Calculated properties

HSE06 predicts that a near-interface dangling-bond defect on a Si atom bonded to three O atoms, in SiO2 on the polar (0001)/(000-1) surfaces of 4H-SiC (4.6 Å into the amorphous SiO2 from interface 1, the Si face, (0001), of 4H-SiC against SiO2, total charge +1, reaction: Si-H + H on an anion → bare Si + H2) (remark: one path at one site in one model; the bonds that change differ from those named; this method missed its lab check) has an energy of the initial state relative to the neutral dangling bond alone, H2 in the gas and a hole at the valence edge of 4H-SiC of -2.53 eV, an energy of the transition state relative to the neutral dangling bond alone, H2 in the gas and a hole at the valence edge of 4H-SiC of -1.32 eV and an energy of the final state relative to the neutral dangling bond alone, H2 in the gas and a hole at the valence edge of 4H-SiC of -2.07 eV.